At the a calculation of effective masses (r²SCAN on HSE06's structure, without spin-orbit coupling) level, LiZn2GeO3N in Pmn21, #31 shows a holes' distance to the next band at their edge of 0.08 eV.